First-principles data

non-crystalline Hf0.5Zr0.5O2 layer over a non-crystalline SiO2 underlayer, Hf atom (bonded to 6 O at 1.97 to 2.51 Å; 2.6 Å from the defect's centre; 0.7 Å into the amorphous Hf0.5Zr0.5O2 from the interface) at an O vacancy (charge +2; 2.7 Å into the amorphous Hf0.5Zr0.5O2 from the interface) in a stack; HSE06 (remark: one small model of the interface; includes a wider rearrangement of the stack; atoms move off their sites); Hf IAO charge (ground state): 1.64 e